Simulation summary

We ran MACE-MPA-0 (machine-learned potential) on RuMoWTa (No. 216) ((001) plane strained biaxially by +1%) and found that its volume is 16.0 Å3/atom.